Simulation summary

At the LAK on r²SCAN geometries level, an O atom (bonded to 3 In and 1 Zn; to 3 In without the defect; 3.33 Å from the defect) at an O vacancy (charge 0; the missing O was bonded to 3 In and 1 Zn; nearest metals In at 1.8 Å, In at 2.1 Å, Zn at 2.4 Å, In at 2.4 Å and Ga at 2.9 Å) in amorphous oxide with a metal composition of In:Ga:Zn = 3:1:1 (remark: such values missed their lab check; a learned potential made the glass) shows a ¹⁷O QCC (C_Q) of 2.51 MHz. At the PBEsol level, a freestanding 2.94 nm thick membrane with (100) surface orientation, made of cubic nickel (Fm3̄m, No. 225) (17-atomic-layer film with current flowing along [001] at 300 K) (remark: not checked against measurements) shows a ballistic electrical conductance per unit transverse length of 62.7 G₀/nm, an area-specific ballistic conductance G_bal/A of 1.65 ×10¹⁵ S/m², an area-normalized ballistic conductance relative to bulk of 0.851, a ratio of electrical conductivity to that of the bulk for a common constant relaxation time of 0.805 and a majority-spin ballistic conductance fraction G_maj/(G_maj + G_min) of 30 %. At the RPBE on rescaled r²SCAN geometries (VASP) level, Pt on Au's site at the coherent twin boundary on (111) in Au (Fm-3m) (remark: not checked against measurements) shows a segregation energy at the site closest to the fault plane (negative = bound) of 0.032 eV and an E_seg at the most stable site near the fault, negative for binding of 0.020 eV. At the r²SCAN ΔSCF on r²SCAN+rVV10 geometries level, a C atom (bonded to 3 H and F) of intact adsorbed CH3F on Ru(0001)-(2×2) with 0.25 ML of O in hcp sites (adsorption density 0.99 nm⁻²) (remark: its lab check passed, but had no case like this) shows a C 1s core-level binding energy relative to EF (calibrated against one experimental peak) of 286.87 eV. At the LAK ΔSCF on r²SCAN geometries level, a Ga atom (with a share of the trapped electrons; neighbours O at 1.84, 1.93 and 2.10 Å; nearest metal Ga at 2.49 Å; 1.67 Å from the defect) at an O vacancy (charge 0; the missing O was bonded to 3 Ga; nearest metals Ga at 1.2 Å, Ga at 1.7 Å, Ga at 2.6 Å, Ga at 3.1 Å and Ga at 3.1 Å) in non-crystalline Ga-Zn oxide of metal composition Ga:Zn = 5:1 (remark: not checked against measurements; a learned potential made the glass; includes a lasting rearrangement of the glass) shows an EB(Ga 2p) − ⟨EB(Ga 2p, defect-free film)⟩ of -0.21 eV. At the r²SCAN level, an O atom (bonded to 1 In and 3 Zn; 3.79 Å from the defect) at interstitial H (charge -1; as H on metal; nearest metals Zn at 1.6 Å, Zn at 1.8 Å, Zn at 2.6 Å, Ga at 2.9 Å and Ga at 3.4 Å) in amorphous oxide with a metal composition of In:Ga:Zn = 1:3:6 (remark: such values missed their lab check; a learned potential made the glass; usually not the lowest form at this charge; includes a lasting rearrangement of the glass) shows a ¹⁷O QCC (C_Q) of -2.96 MHz and a ηQ of 0.47. According to ωB97M-V//r²SCAN+rVV10, the ligand transfer O* + WOF4 → O-WOF3* + F*, which hands F to a top Mo atom (originally bonded to 6 O) on clean α-MoO₃(010) (lateral cell area of 1.29 nm²) (remark: not checked against measurements; a higher saddle may lie on the way; a lower path may exist; the slab may be too thin) has a barrier height measured from the adsorbed state of 1.25 eV, a transition-state energy relative to the separated reactants of 0.60 eV, an activation barrier in the reverse direction of 0.20 eV and an overall barrier (largest rise from any state to a later one) of 1.25 eV. At the PBEsol level, the band of the bend of OH bonded to two Hf (the higher in wavenumber of 2 such; one mode per cell) at the reacting site before the step O-H* + InMe3 → O-InMe2* + CH4 on OH-covered monoclinic HfO₂(1̄11) (2.3 terminal OH nm⁻², 2.3 bridging OH nm⁻²) (lateral cell size 1.3 nm²) (remark: such values missed their lab check in r2SCAN+rVV10) shows a harmonic wavenumber of 1147 cm⁻¹. According to rev-vdW-DF2, SiHCl₂ adsorbed on Si-terminated PtSi(011) (axes b < a < c) carrying 17.7 preadsorbed Pt per nm² (simulation cell of 1.58 nm² in the surface plane) (remark: this method missed its lab check on clean surfaces; an adsorbed state may be short-lived) has a formation energy E_f with respect to gaseous HCl, SiH₄ and H₂ of -3.12 eV and a ΔΔE_ads vs. clean surface (positive = weaker binding) of -0.50 eV. At the LAK on r²SCAN geometries level, an O atom (bonded to 4 Zn; 3.46 Å from the defect) at an O vacancy (charge +2; the missing O was bonded to 3 Zn; nearest metals Zn at 2.1 Å, Zn at 2.7 Å, Zn at 2.7 Å, Ga at 3.2 Å and Zn at 3.3 Å) in non-crystalline Ga-Zn oxide of metal composition Ga:Zn = 1:2 (remark: such values missed their lab check; a learned potential made the glass; includes a lasting rearrangement of the glass) shows a ¹⁷O QCC (C_Q) of 5.58 MHz. According to r²SCAN, Al on Ga's site next to B on Ga's site in wurtzite GaN (P63mc) (charge +1, Cs symmetry, local vibrational mode: the 10th highest of 10 found about its light atoms, in a phonon gap) (remark: further local modes may be missing) has a kinetic energy distribution (KED) fraction for the Al atom in the defect of 0.43, a kinetic energy distribution (KED) fraction for the most strongly contributing of 3 N atoms located 1.88 Å from the defect Al of 0.04, a mode kinetic energy fraction on N at 1.89 Å from the defect's Al of 0.04, a proportion of the vibrational mode's kinetic energy carried by an N neighbour 1.88 Å away from the Al of the defect (2nd greatest share of 3 such neighbours) of 0.04, a fraction of the mode's kinetic energy on an N atom 1.88 Å from the defect's Al (3rd largest fraction among 3 such atoms) of 0.03 and a mode kinetic energy fraction on N at 1.53 Å from the defect's B of 0.02. According to HSE06 ΔSCF, a Si atom (bonded to 2 O at 1.62 to 1.64 Å, 1 F at 1.67 Å and 1 N at 1.73 Å; bonded to the added F; 1.8 Å into the amorphous Si4O5N2 from the interface) at an O vacancy with added F (charge +1; 0.3 Å into the amorphous Si4O5N2 from the interface) in a stack of Si4O5N2 on Si(001) (remark: atoms' shifts narrowly missed their lab check; one small model of the interface; the frozen core made Si's shifts 12% too large in test molecules; includes this model's interface dipole) has a Si 2p XPS chemical shift from the mean binding energy inside the defect-free silicon of 5.31 eV. At the PBEsol level, polar orthorhombic ZrO₂ (space group Pca2_1) with 3.12% of the cations replaced by Sc and 1.56% of the anions replaced by H (σ = 0, Zr₃₁ScO₆₃H SQS (one configuration), homogeneous P reversal through P4_2/nmc) (remark: the same calculation in r2SCAN+rVV10 missed its lab check; real films switch at far lower fields) shows a forward intrinsic coercive field (maximum-slope estimate from the switching path) of 10.5 MV/cm and a backward intrinsic coercive field (maximum-slope estimate from the switching path) of 10.0 MV/cm. At the HSE06 level, Si on C's site next to interstitial O in 4H-SiC (P63mc) (4H polytype, charge +1, spin 1/2, on the quasi-cubic site of C, about C1 symmetry) (remark: this charge is never the stable one) shows a spin population summed over all C atoms of 0.27 electrons, a spin population summed over all O atoms of 0.08 electrons and a spin population summed over all Si atoms of 0.65 electrons. According to r²SCAN+rVV10, the band of the Ir-C stretch of CH3 bonded to Ir (one mode per cell) at the reacting site before the step Me* + H* → CH4 (earlier: CH4 dissociates at a bond to H) on Ir(111) with no preadsorbed species (lateral cell size 1.0 nm²) (remark: such values missed their lab check in r2SCAN+rVV10) has a harmonic wavenumber of 512 cm⁻¹ and a harmonic wavenumber ν̃ of the deuterated analogue (D instead of H) of 474 cm⁻¹. According to DD-PBE0, one F atom replacing one O atom in amorphous In-Ga oxide (In:Ga atomic ratio 1:1) (in place of an O atom that was bonded to Ga at 1.84 and 1.84 Å and In at 2.18 Å, Fermi level at the bottom of the conduction band, with 1/2 F₂ and 1/2 O₂ as references) (remark: a learned potential made the glass; not checked against measurements; one site in one model; includes a lasting rearrangement of the glass) has a charged-state formation energy (q = +1) of 0.00 eV. At the HSE06//r²SCAN+rVV10 level, the reaction HCl(g) → HCl(surface, split or whole) on free-OH-terminated a-SiO₂ with 4.1 HCl/nm² adsorbed (rearranged structure) (lateral cell area of 1.45 nm²) (remark: not checked against measurements; a rebuilt layer, which a real surface needn't reach; its edge-sharing tetrahedra may be unusually reactive; one patch of a glass that a learned potential made) shows a mean ΔE_rxn from zero up to this coverage of -0.79 eV and a mean differential reaction energy over the coverage step from 2.8 per nm² to this coverage of -0.18 eV. At the ωB97M-V/C-PCM//B3LYP-D4 with no outer waters level, the aqueous equilibrium [Co(H3SiO4)(H2O)5]²⁺ + H3SiO4⁻ ⇌ [Co(H3SiO4)2(H2O)4]⁺ + H2O (ligand, in any protonation state: silicate) (remark: the same calculation in ωB97M-V/SMD missed its lab check) shows a base-10 logarithm of the binding constant K at 25 °C of 24.5. According to DD-r²SCAN, Ga-site Na in β-gallium sesquioxide (6-fold O-coordinated Ga site, mean distance 2.00 Å, total magnetic moment 0 μB for q = 0 and 1 μB for q = -1) (remark: a lower electronic state was found; such values missed their lab check) has a Franck–Condon shift dFC in charge state 0, from the geometry of charge state -1 of 2.67 eV. At the PBEsol ΔSCF on HSE06 geometries level, an O atom (bonded to 1 H at 0.97 Å, 1 Ga at 1.90 Å and 1 In at 2.21 Å; bonded to the added H; 6.3 Å into the amorphous In3GaZn2O8 from the interface) at W on In's site with added H (charge +4; 4.5 Å into the amorphous In3GaZn2O8 from the interface) in a stack of amorphous HfO₂/amorphous In₃GaZn₂O₈ heterostructure (remark: atoms' shifts narrowly missed their lab check; one small model of the interface; includes a wider rearrangement of the stack) shows an O 1s BE shift vs. the same atom without the defect of 2.55 eV, an O 1s chemical shift due to initial-state effects, relative to the same atom in the defect-free system of 1.76 eV and a final-state term of ΔEB(O 1s) relative to the same atom in the defect-free model of 0.79 eV. At the DD-r²SCAN level, the Be–vacancy complex (Be_B–V_B) in cubic boron monoarsenide (most stable geometry for each charge state) (remark: the spin is unsure; not checked against measurements) shows a lowest principal value of the force dipole tensor at defect charge q = 0 (positive when it dilates the crystal) of -7.5 eV, an intermediate eigenvalue of the elastic dipole tensor in charge state 0 (positive for lattice expansion) of 4.3 eV and a largest eigenvalue of the defect force-dipole tensor at charge 0 (positive when the defect expands the lattice) of 13.5 eV. According to optB88-vdW//rev-vdW-DF2, the decomposition of Si₂H₆* to SiH₃SiH₂* + H* over silicon-terminated NbSi₂(101̄2) with preadsorbed bromine (6.5 atoms/nm²) (simulation cell of 1.53 nm² in the surface plane) (remark: the same calculation in rev-vdW-DF2 missed its lab check on clean surfaces' barriers; the saddle has no imaginary mode on a rigid slab; the surface itself rearranges; any barrier to entering the layer is left out; DFT didn't follow the whole path) has a transition-state energy referenced to the vapour-phase reactant of 0.36 eV. At the PBEsol on r²SCAN+rVV10 geometries level, a shorted capacitor of wurtzite ZnO (0001) between RhAl(110) electrodes (8 cation planes thick, CsCl-type RhAl strained to fit the film, abrupt single-domain model) (remark: the same calculation in r2SCAN+rVV10 missed its lab check; the electrode is strained by up to 6.0%; carriers spilled into the film in r2SCAN+rVV10, so barriers and fields reflect a pinned band edge, not the interface; includes any change in the interface's bonding) shows an electron barrier change ΔΦn upon polarization switching (away from the electrode minus toward it) of -1.01 eV. At the r²SCAN level, Pt interstitial migration in indium monophosphide (path: the lowest for long-range travel, charge 0) shows a migration energy ΔEm of 0.89 eV. At the r²SCAN+rVV10//rev-vdW-DF2 level, adsorbed SiH₂CH₃ on NiSi(111) (mixed Ni/Si termination, 2.6 Si/nm² preadsorbed) (simulation cell of 1.16 nm² in the surface plane) (remark: the same calculation in rev-vdW-DF2 missed its lab check on clean surfaces) shows a formation energy E_f with respect to gaseous CH₄, SiH₄ and H₂ of -0.53 eV and a ΔΔE_ads vs. clean surface (positive = weaker binding) of 0.28 eV. According to harmonic transition-state theory on RPBE//rev-vdW-DF2, the reaction RhCp(CO)2* → RhCp(CO)* + CO* on Rh(100) (remark: an adsorbate's ring lies on the surface, and has nearly left its metal) has a log10 of the forward rate coefficient in s⁻¹ at 200 °C of 11.4, a log10 of the forward rate coefficient in s⁻¹ at 300 °C of 11.7 and a log10 of the forward rate coefficient in s⁻¹ at 400 °C of 11.9. According to r²SCAN, an O atom (bonded to 3 In and 1 Zn; 2.79 Å from the defect) at an O vacancy (charge +2; the missing O was bonded to 2 In and 2 Zn; nearest metals Zn at 2.0 Å, In at 2.2 Å, Zn at 2.3 Å, In at 2.4 Å and In at 3.6 Å) in non-crystalline In-Zn oxide of metal composition In:Zn = 2:1 (remark: not checked against measurements; a learned potential made the glass; includes a lasting rearrangement of the glass; without the cell's charged background, about 0.2 eV higher per unit of positive charge; with the core hole its sign may differ) has an initial-state O 1s core-level binding energy shift relative to the O average in the defect-free film of 0.59 eV and an initial-state oxygen 1s core-electron binding energy minus that of the same atom without the defect of 0.24 eV. According to ωB97X-D3(BJ), the reaction of SiBr(NH₂)₃ with NH₃ to form Si(NH₂)₄ and HBr in the gas phase has a length of the newly formed Si–N bond in the first product of 1.72 Å, a Si–N Mayer bond order in the first product (new bond) of 1.18, a Hirshfeld charge of Si in the first product of 0.46 e, a H-Br distance (new bond, second product) of 1.42 Å and a MBO of the newly formed H–Br bond in product 2 of 0.99. At the r²SCAN ΔSCF on r²SCAN+rVV10 geometries level, a Cl atom (in Cl3Ti; bonded to Ti) of the adsorbed product of the step TiCl4 → TiCl3* + Cl* on bare W(110) (coverage 0.88 per nm²) (remark: not checked against measurements; the product may have lower forms) shows a BE(Cl 2p3/2) + Φ(adsorbate-free surface) − BE(Cl 2p3/2, Cl bonded to Ti in TiCl₄ gas) of -2.81 eV, a Cl 2p3/2 BE shift, initial-state part (adsorbate-free surface WF added, reference: Cl bonded to Ti in gas-phase TiCl₄) of -0.80 eV and a Cl 2p3/2 BE shift due to final-state effects, referenced to Cl bound to Ti in TiCl₄ vapor (WF of the adsorbate-free surface added to the BE) of -2.01 eV. According to transition-state theory with Eckart tunneling on PW6B95-D3(BJ)//ωB97X-D3(BJ), the gas-phase ligand exchange CrO2Cl2 + SiH3N(CH3)2 → CrO2(N(CH3)2)Cl + SiH3Cl (remark: not checked against measurements) has a log₁₀ of the second-order rate constant (cm³ molecule⁻¹ s⁻¹) in the infinite-pressure limit at 100 °C of -20.5, a log₁₀ of the second-order rate constant (cm³ molecule⁻¹ s⁻¹) in the infinite-pressure limit at 200 °C of -19.6, a log₁₀ of the second-order rate constant (cm³ molecule⁻¹ s⁻¹) in the infinite-pressure limit at 300 °C of -19.0 and a log₁₀ of the second-order rate constant (cm³ molecule⁻¹ s⁻¹) in the infinite-pressure limit at 400 °C of -18.5. At the ωB97M-V/C-PCM//B3LYP-D4 with no outer waters level, the complexation reaction [Ge(OH)₄] + C₄H₆O₅ ⇌ [Ge(C₄H₅O₅)(OH)₃] + H₂O in aqueous medium (ligand, in any protonation state: L-malate) (remark: not checked against measurements, and ωB97M-V/SMD's mean absolute error on binding constants is 9.3 log units) shows a base-10 logarithm of the equilibrium constant at 25 °C of -2.3. At the ωB97X-D3(BJ) level, the transition state of the gas-phase ligand exchange Ir(cod)Cp + AlH3 → IrH(cod) + AlH2Cp (singlet path, step 1 of 2; cod: 1,5-cyclooctadiene) shows an Ir-C bond length (bond that breaks during the reaction) of 2.16 Å, a Mayer bond order of the Ir–C bond broken in the reaction of 1.69, an Al-H bond length (bond that breaks during the reaction) of 1.60 Å, a Mayer bond order of the Al–H bond broken in the reaction of 0.81, an Ir-H internuclear distance for the bond formed in going from reactants to products of 2.36 Å and a Mayer bond order of the Ir–H bond formed in the reaction of 0.13.